crystal	case	theory	remark	O 1s binding energy shift in the initial-state approximation, relative to the O mean in the pristine film [eV]	O 1s binding energy shift without final-state effects, relative to the same atom in the absence of the defect [eV]
amorphous InGaZnO4 cooled from the melt at 3 K/ps	O atom (bonded to 1 In, 2 Ga and 1 Zn; 2.99 Å from the defect) at an O vacancy holding one H (charge -1; as H on metal; the missing O was bonded to 3 In; nearest metals In at 1.9 Å, In at 1.9 Å, In at 2.0 Å, Zn at 2.9 Å and Ga at 3.5 Å)	r²SCAN	not checked against measurements; a learned potential made the glass; metals trap two of the electrons, and in HSE06 such forms are almost never as stable as charge +1; includes a lasting rearrangement of the glass; without the cell's charged background, about 0.2 eV higher per unit of positive charge; with the core hole its sign may differ	0.09	-0.01